formula	system	functional	remark	separation between the La under attack and the departing O [angstrom]	La–Cl distance (attacked atom to the molecule's Cl) [angstrom]	Cl(molecule)–H(transferred) distance [angstrom]	interatomic distance between the departing O and the migrating H [angstrom]
non-crystalline La₂Si₂O₇	reaction La-O + HCl → La-Cl + H-O of one molecule with one La-O bond, at one 2.46 Å bond picked as typical, with the attacked La bonded to 6 O, and the leaving O to 1 Si and 2 La at angles of 120° and 132° to the bond, in the product	r²SCAN+rVV10	a learned potential made the glass; other bonds change too; the molecule falls apart with no barrier	4.97	3.01	2.13	0.97